Simulation summary

Calculations on the recoil ejection of HfCl from the surface of HfO2(-111) (monoclinic), bare then modified, O ⟶ 2 Cl at 0.8 nm⁻² (collective outward surface-normal recoil of 19.76 eV on HfCl with its co-shared ligands, 6 Hf-O and 1 Cl-Hf substrate bonds, Hf 2.45 Å below the highest atom, 1.31 nm² cell, 0 K, one trajectory, ejecta = kicked atoms and ligands that came along, less those that separated) with r2SCAN molecular dynamics yield a height gained by the departing fragment at t = 13.88 fs of 0.57 Å, a height gained by the departing fragment at t = 25.47 fs of 1.01 Å, a height gained by the departing fragment at t = 40.42 fs of 1.53 Å, a height gained by the departing fragment at t = 56.65 fs of 2.03 Å, a height gained by the departing fragment at t = 73.54 fs of 2.51 Å and a height gained by the departing fragment at t = 93.47 fs of 3.02 Å.